First-principles data

| Formula | Space group | Case | Theory | Remark | Result |
|---|---|---|---|---|---|
| NiAs-type IrSn(010) | - | film thickness 10.3 Å | HSE06 | - | work function φ 4.4 eV |
| Ca₂LaZn₃ | #123 | - | WC | doubtful: it includes the strain energy of another functional's geometry | ΔH_f -0.2 eV per atom |
| Sc₂IrNi₃ | #166 | - | HSE06 | - | calculated band gap 0.0 eV |
| Al₄Ga₄SeSTe₁₀ | #1 | - | r2SCAN0 | doubtful: it includes the strain energy of another functional's geometry | mixing energy relative to Al₂Ga₂STe₅ and Al₂Ga₂SeTe₅ in the Cm structure -0.386 meV per atom |
| PtNi₅Al₆ | #65 | neutral C interstitial (Cᵢ), 36-atom supercell, referenced to the pure elements | r2SCAN | - | defect formation energy 2.8 eV |
| Cr₃W | #12 | - | r2SCAN | - | density of states within about 0.4 eV of the Fermi energy 0.666 states/eV per atom |
| Ti6WO12 | R-3 | (10-11) surface, 11.3 Å film | HSE06 | doubtful: it includes the strain energy of another functional's geometry | surface formation energy 0.9 J m⁻² |
| Nb₄AsP₃ | #8 | Sb dopant on an As site (SbAs) (site 1 of 2), 1 out of 4 | HSE06 | doubtful: it includes the strain energy of another functional's geometry | substitution energy 1.8 eV |
| MoReS₄ | #7 | nanosheet, layer count 1 | TM | - | density of states within about 0.2 eV of the Fermi energy 0.584 states/eV per atom |
| RuCoNiAl | - | thin film exposing the (100) face, thickness of about 7 Å, with substitution of the outermost Al by Ir | r2SCAN | - | density of states within about 0.2 eV of the Fermi energy 0.761 states/eV per atom; DOS spin polarization near E_F -21.50 %; largest single-site spin moment (m_max) 2.075 μ_B |
| Cd3HgSe2Te2 | Amm2 | - | PBEsol | - | ΔH_f -0.4 eV per atom |
| ZrTaRu(100) | #107 | film thickness 11.1 Å | r2SCAN | - | calculated band gap 0.0 eV |